gaseous W(CO)2(N2), name: dicarbonyl(dinitrogen)tungsten; binary-encounter-Bethe (BEB) theory on G0W0 levels//ωB97X-D3(BJ) (remark: not checked against measurements); electron-impact ionisation rate coefficient for Maxwellian electrons at kT = 2 eV: 1.5e-15 m³/s; electron-impact ionisation rate coefficient for Maxwellian electrons at kT = 3 eV: 7.4e-15 m³/s; electron-impact ionisation rate coefficient for Maxwellian electrons at kT = 5 eV: 3.3e-14 m³/s; electron-impact ionisation rate coefficient for Maxwellian electrons at kT = 10 eV: 1.4e-13 m³/s
Ir(CH2CHCH2)(CO)3* → Ir(CH2CCH2)(CO)3* + H* on Ir(211) already carrying 7.7 × 10¹⁴ NH/cm², 1.82 nm² of surface per periodic cell; harmonic transition-state theory on optB88-vdW//rev-vdW-DF2 (remark: the same calculation in rev-vdW-DF2 missed its lab check on clean surfaces' barriers; the barrier may be far too high, as the path may not begin at the reactant's lowest pose; may be too fast, as any rise to the separated fragments isn't counted); log10(sr) at 300 °C, with sr the reactive sticking coefficient without blocking by the layer: 0.0
α-alumina (R-3c, no. 167), Si(Al)–Ga(Al) center, charge 0, spin 1/2, about C3 symmetry, nucleus: Al with 6 O at 1.84 to 2.01 Å, 3.31 Å from the atom with the most spin, mean of 3 alike; HSE06 (remark: this charge is never the stable one); quadrupole coupling constant CQ(²⁷Al): -5.20 MHz; quadrupole asymmetry parameter: 0.30; N↑ − N↓ in the atom's Voronoi cell: 0.001 electrons
hydroxylated (-111) facet of m-HfO2 bearing 2.3 terminal and 2.3 bridging OH groups plus 2.3 adsorbed H2O per nm², C atom (in C5H7O2; bonded to O and 2 C; one of 2 alike) of reacted acetylacetone (enol) (split into C5H7O2 (on Hf) and H (on O)), at a coverage of 0.76/nm²; HSE06 ΔSCF on r2SCAN+rVV10 geometries (remark: not checked against measurements; other products may be lower); core-level C 1s binding-energy shift relative to C bonded to O and 2 C in gaseous Hacac, C-O 1.25 Å, C-C 1.43 to 1.50 Å: -0.99 eV